Simulation summary

According to DFT-LDA, LaHgGa2Al4 (space group P4/mmm) has a calculated band gap of 0.0 eV.

At the r2SCAN+rVV10 level, Ni6Al5Ge (space group Cmmm) shows a volume of 12 Å³ per atom.

At the GGA-PBEsol level, ordered NbVRuAl0.75Ga0.25 (space group P-43m) shows a volume of 15 Å³ per atom.

At the HSE06 hybrid DFT level, ZrAu4 (space group I4/m) (-1% (001) biaxial strain) shows a density of states within about 0.2 eV of the Fermi level of 0.282 states/eV per atom, an energy relative to the unstrained cell of 0.834 meV/atom and a mean in-plane stress, positive in tension of -0.920 GPa.

At the r2SCAN meta-GGA level, Zr3Pd4Si4 (space group Immm) shows a volume of 16 Å³ per atom.

According to SevenNet-l3i5+D3(BJ) (machine-learned potential), AlSiO3 (space group P-31m) has a lowest optical phonon at the zone centre (negative if imaginary) of 230.3 cm⁻¹.

According to r2SCAN meta-GGA, AgBi3S5 (space group C2/m) (-1.5% (100) biaxial strain) has a longest distance from S to its first shell of neighbours of 3.025 Å and a strain normal to the (100) plane of 1.778 %.

According to r2SCAN meta-GGA, Ca8Ni3Pt (space group Pm) (-1.6% strain applied along the [001] axis) has a density of states within about 0.4 eV of the Fermi level of 0.702 states/eV per atom, an energy relative to the unstrained cell of 0.996 meV/atom and a uniaxial stress, positive in tension of -0.652 GPa.

At the MS1 level, SrRh4P3 (space group P4/mmm) (under +1.2% shear between [110] and [001]) shows a density of states within about 0.2 eV of the Fermi level of 0.314 states/eV per atom.

According to r2SCAN+rVV10, Mn4P2O9 (space group Pnma) has a mean electron effective mass of 0.50 electron masses.

According to GGA-PBEsol, CaMg5As4 (space group P-3m1) (remark: doubtful) has a static dielectric constant of 19.

According to DFT-LDA, ScBr2I (space group C2/m) (+2.4% (001) biaxial strain) has a hole mass (harmonic mean over directions) of 0.822 m_e.

At the EAM (force field) level, Ti4TaAl5 (space group P4/mmm) (+1.6% (001) biaxial strain) shows an energy relative to the unstrained cell of 2.876 meV/atom and a mean in-plane stress, positive in tension of 1.579 GPa.

According to r2SCAN meta-GGA, NbMoW5 (space group Cm) (+3% equibiaxial strain in (001), other strain components zero) has a density of states within about 0.2 eV of the Fermi level of 0.391 states/eV per atom, an energy relative to the unstrained cell of 55.07 meV/atom and a mean in-plane stress, positive in tension of 17.32 GPa.

According to HSE06 hybrid DFT, SrNiPdSi (space group R3m) has a calculated band gap of 0.0 eV.

According to rev-vdW-DF2, CuGeOS (space group P4/nmm) has a reflectance at 589 nm of 8.417 %, a refractive index at 589 nm of 1.579, an extinction coefficient at 589 nm of 0.495, a refractive index at 193 nm of 1.777 and an extinction coefficient at 193 nm of 1.004.